melt-quenched amorphous InGaZnO4 (quench rate 270 K/ps), O atom (bonded to 1 In, 1 Ga and 1 Zn; 2.58 Å from the defect) at an O vacancy holding one H (charge +1; as H on metal; the missing O was bonded to 2 In and 2 Zn; nearest metals Zn at 1.8 Å, Zn at 1.8 Å, In at 2.6 Å, In at 2.7 Å and Ga at 2.8 Å) by HSE06 on r2SCAN geometries (remark: such values missed their lab check; a learned potential made the glass; the sign means little, as η is near 1) → electric quadrupole coupling constant C_Q of the O-17 nucleus 5.62 MHz